Computed values

| compound | symmetry | system | theory | computed electronic band gap [eV] |
|---|---|---|---|---|
| C4H10N2O4 | Pccn, no. 56 | biaxial ε∥ = +1%, (010) plane | r2SCAN+D3(BJ)-ATM | 5.66 |